{"compound": "B1 uranium monoantimonide (001)", "system": "12.2 Å thick film", "method": "PBEsol", "D(E) averaged from about 0.2 eV below to about 0.2 eV above EF [states/eV per atom]": 2.988, "spin polarization near the Fermi level [%]": 82.64, "maximum spin magnetic moment on a single atom [μ_B]": 2.316}
{"compound": "Y4SnPTe2", "space_group": "P2/m", "method": "r²SCAN", "lattice constant a [Å]": 7.418, "unit-cell parameter b [Å]": 4.267, "unit-cell edge length c [Å]": 7.516}
{"compound": "hexagonal Ag3Pd (10-11)", "space_group": "P6_3/mmc", "system": "10.1 Å thick film", "method": "r²SCAN", "calculated Eg [eV]": 0.00}
{"compound": "Sc3IrO", "space_group": "Cmcm", "system": "neutral Ir-on-Sc antisite (15-fold site), 30-atom cell", "method": "r²SCAN", "remark": "doubtful: a label or description may not fit the structure that was computed", "mean radial displacement of the defect's first coordination shell (positive outward) [Å]": 0.247}
{"compound": "monoclinic Al2Ga2Mn3 (100)", "space_group": "C2/m", "system": "4.0 Å thick film", "method": "r²SCAN", "mean NN distance [Å]": 2.589, "film thickness t from the outermost nuclear positions [Å]": 3.227, "shortest interatomic distance d_min [Å]": 2.529}
{"compound": "orthorhombic Pd3MnLa2Sb4", "space_group": "C222", "method": "PBEsol+DMFT", "remark": "not the ground state", "long-time d-shell moment in the paramagnet (maximum over sites) [μ_B]": 3.508, "largest instantaneous d-shell moment m_inst [μ_B]": 3.644}
{"compound": "tetragonal Zn2SrGe2 (100)", "space_group": "P4/nmm", "system": "8.7 Å thick film", "method": "rev-vdW-DF2", "remark": "doubtful: it includes the strain energy of another functional's geometry", "surface energy γ [J/m^2]": 0.80}
{"compound": "orthorhombic barium yttrium oxide", "space_group": "Cmcm", "method": "HSE06", "calculated largest eigenvalue gap in the neighborhood of the Fermi level [eV]": 4.434, "calculated energy separation between the highest filled and lowest empty states [eV]": 4.434}